the decomposition of adsorbed SiCl2CH3 to adsorbed SiClCH3 and adsorbed Cl on silicon-terminated HfSi(210) (indexed with b < c < a) was studied in r²SCAN+rVV10//rev-vdW-DF2 (remark: not checked against measurements), where its reaction energy with each species adsorbed separately equals -0.25 eV.
Within r²SCAN+rVV10, the reaction Ga-O + H2 → Ga-H + H-O of one molecule with one Ga-O bond in Ga2O3 (amorphous) (one site selected for a low-lying transition state and product, d(Ga–O) = 1.78 Å, ∠Ga–O–Ga = 140°, attacked Ga with 4 O neighbors, leaving O with 2 Ga) (remark: a learned potential made the glass; other bonds change too; reducing the cations instead may be far more favourable; the attacked bond doesn't fully break) is found to have a zero-point energy correction to the reaction energy (relative to the free gas and the empty glass) of 0.24 eV.
Within RPBE, B diffusion along the coincidence interface of Ru(0001) with N-terminated TiN(111) (16:13 surface unit cells, twist angle 13.9°, in-plane strain in TiN of 0.3% and 0.3%) (remark: the same calculation in r2SCAN missed its lab check; an idealized interface) is found to have a segregation energy referenced to the solute's lowest-energy site in bulk Ru (negative values favor segregation) of -0.72 eV.
Within r²SCAN+rVV10, the band of the rock of CH3 bonded to N (the higher in wavenumber of 2 such; 3 modes per cell) at the reacting site after the step Hf-O-H* + Zr(NMe2)4 → Hf-O-Zr(NMe2)3* + HNMe2 (earlier: HfCl4 binds at O-H and loses Cl as HCl, then H2O replaces the grafted group's Cl with OH, releasing HCl (three times)) on Q³ α-cristobalite SiO2(101) surface (4.9 SiOH nm⁻²) (supercell cross-section 1.6 nm²) (remark: such values missed their lab check in r2SCAN+rVV10; the product may have lower forms) is found to have a ν̃_harm of the band's lowest-wavenumber component of 1250 cm-1 and a ν̃_harm of the band's highest-wavenumber component of 1276 cm-1.
The point defect Br_{O} in baddeleyite-type hafnium oxide (charge +2, spin 1/2, on the O site with 3 Hf at a mean 2.08 Å, about C1 symmetry, nucleus: Hf with 7 O at 2.06 to 2.31 Å and 1 Br at 2.86 Å, 2.17 Å from the atom with the most spin) was studied in DD-PBE0 on HSE06 geometries (remark: this charge is never the stable one), where its spin density integrated over the atom's Voronoi cell equals -0.007 electrons.
Si on C's site near the interface of nitrided SiO2 on the polar faces of 4H-SiC (3.1 Å into the 4H-SiC from interface 2, the C face, (000-1), of 4H-SiC against nitrided SiO2, at a site bonded to 4 Si) was studied in r²SCAN (remark: one site in one model; the same calculation in HSE06 missed its lab check), where its 0/-2 trap level above the valence band edge of 4H-SiC equals 2.14 eV.
Fe on Al's site in wurtzite AlN (P63mc) (charge -1, spin 2, about Cs symmetry, nucleus: Al with 4 N at 1.84 to 1.91 Å, 3.1 Å from the atom with the most spin, mean of 2 alike) was studied in HSE06, where its ²⁷Al C_Q equals -4.39 MHz, its quadrupole asymmetry parameter equals 0.41, its spin density integrated over the atom's Voronoi cell equals 0.008 electrons, its PAW-sphere s spin population of the atom equals 0.001 electrons, its atomic p spin population ρ_p (PAW sphere) equals 0.002 electrons and its N_d↑ − N_d↓ in the atom's PAW sphere equals 0.002 electrons.
P on Ge's site next to Y on Ge's site in alpha-quartz GeO2 (P3121) (charge 0, C1 symmetry, local vibrational mode: the 8th highest of 9, mostly of atoms other than the defect's P, in a phonon gap) was studied in r²SCAN (remark: its lab check passed, but had no case like this), where its harmonic isotopic shift on replacing ¹⁶O with ¹⁸O at a site 1.49 Å from the defect's P equals -9.6 cm-1.
Within LC-ωPBE-D3(BJ)/SMD//B3LYP-D4, the aqueous reaction H2O + Si(OH)3(SiH(SiH3)2) → Si(OH)4 + SiH2(SiH3)2 (undissociated molecules at 1 mol/L in pure water, no explicit solvent) (remark: checked against only a few measurements) is found to have a change in Gibbs energy on reaction at 25 °C of -105.4 kJ mol⁻¹.
a Si dangling bond (backed by two Si and one O) with As in place of the Si near the interface of SiO2 on Si0.75Ge0.25(001) strained to Si (0.8 Å into the Si0.75Ge0.25 from interface 2) was studied in HSE06 (remark: one site in one model), where its net spin moment of the cell at charge -1 equals 1 μ_B, its distance from the As atom to its nearest bonded neighbor, Si, in the -1 charge state equals 2.343 angstrom, its IAO charge of the As atom, charge state -1 equals -0.05 e and its largest Hirshfeld atomic magnetic moment, on As, in charge state -1 equals 0.60 μ_B.
Within PBE0-D3(BJ) on r²SCAN+rVV10 geometries, the reaction Al-N + HCl → Al-Cl + H-N of one molecule with one Al-N bond in Al3O3N (amorphous) (at one 1.97 Å bond picked for a low transition state and for a low product, with the attacked Al bonded to 2 O and 2 N, and the leaving N to 4 Al at angles of 106°, 113° and 117° to the bond) (remark: a learned potential made the glass; the molecule falls apart with no barrier) is found to have a calculated zone-centre energy gap of the cell at the product geometry of 5.64 eV.
Within r²SCAN, a Zn atom (neighbours O at 1.86, 1.91 and 1.94 Å; nearest metal Zn at 2.76 Å; 2.15 Å from the defect) at an O vacancy (charge +2; the missing O was bonded to 3 Zn; nearest metals Zn at 2.1 Å, Zn at 2.7 Å, Zn at 2.7 Å, Ga at 3.2 Å and Zn at 3.3 Å) in amorphous Ga-Zn-O with Ga:Zn = 1:2 (remark: not checked against measurements; a learned potential made the glass; includes a lasting rearrangement of the glass; without the cell's charged background, about 0.2 eV higher per unit of positive charge; with the core hole its sign may differ) is found to have a Zn 1s BE shift (initial state only) vs. mean Zn BE of the defect-free film of 0.93 eV and a Zn 1s binding energy shift in the initial-state approximation, relative to the same atom without the defect of 1.36 eV.
aq. H2O2 oxidation of Al(OH)2(H2O)-PH2 (Al-P bond, AlP cluster model) (with 3 more explicit water molecules and 1 mol dm⁻³ etchant, oxidation in more than one step, not the most favourable route found) was studied in DLPNO-CCSD(T)/CBS//B3LYP-D4 plus ωB97M-V/SMD solvation (remark: this method missed its lab check; the metal has fewer neighbors than in many solids, so may react far more easily than its film; the metal may hold too few waters; ωB97M-V's barriers on metals are below measured ones), where its Gibbs energy of activation at 25 °C taken as the largest increase from the reactants or any preceding minimum equals 60.3 kJ mol⁻¹.
The reaction N-AlMe(NH2)* + NH3 → N-Al(NH2)2* + CH4 (co-reactant's ligand exchange; following N-H* + AlMe3 → N-AlMe2* + CH4 and then N-AlMe2* + NH3 → N-AlMe(NH2)* + CH4; the grafted Al is bonded to one N and two NH2 of the surface) on β-Si3N4(0001) with NH2 at 6.0 × 10¹⁴ cm⁻² and NH at 6.0 × 10¹⁴ cm⁻² (slab area 1.50 nm² per cell) was studied in HSE06-D3(BJ)//r²SCAN+rVV10 (remark: not checked against measurements), where its pre-reaction adsorption energy (negative = energetically favorable) equals -0.43 eV, its reaction energy from separated reactants to separated products equals -0.86 eV, its pre-desorption reaction energy E_rxn (vs. separated reactants) equals -1.02 eV and its desorption energy of the gaseous byproduct equals 0.17 eV.
Ni(CH2CHCH2)2* dissociation to Ni(CH2CHCH2)(CH2CHCH)* and H* on the Al/Ni-terminated NiAl(110) surface at a preadsorbed CH3 coverage of 6.4 nm⁻² (cell cross-section 0.94 nm^2) was studied in harmonic transition-state theory on rev-vdW-DF2 (remark: this method missed its lab check on clean surfaces' barriers; the barrier may be far too high, as the path may not begin at the reactant's lowest pose; may be too fast, as any rise to the separated fragments isn't counted), where its base-10 logarithm of the forward reaction rate constant in s⁻¹ at 200 °C equals 0.2, its base-10 logarithm of the forward reaction rate constant in s⁻¹ at 300 °C equals 2.2, its base-10 logarithm of the forward reaction rate constant in s⁻¹ at 400 °C equals 3.6 and its log10 of the unblocked reaction probability per gas-surface encounter at 300 °C (no blocking by the layer) equals -9.4.
Within r²SCAN on HSE06 geometries, the V_{O}–Hf_{Al} complex in alpha-alumina (charge -1, spin 1, about C1 symmetry, nucleus: O with 4 Al at 1.85 to 2.08 Å, 3.24 Å from the atom with the most spin) (remark: the ground state is unsure) is found to have a ¹⁷O C_Q of 2.17 MHz and a spin density integrated over the atom's Voronoi cell of 0.056 electrons.